First-principles data

When the (110) surface of Heusler VMn2Al (4.1 Å slab) is calculated with GGA-PBEsol (remark: doubtful), the mean distance to the nearest neighbour is 2.341 Å, the distance between the film's outermost nuclei is 2.705 Å and the shortest distance between two atoms is 2.285 Å.
When the (010) surface of elemental gallium-I (15.6 Å slab) is calculated with GGA-PBE (remark: doubtful: the k-mesh, or the interpolation on it, may be too coarse), the mean distance to the nearest neighbour is 2.632 Å, the distance between the film's outermost nuclei is 13.81 Å and the shortest distance between two atoms is 2.581 Å.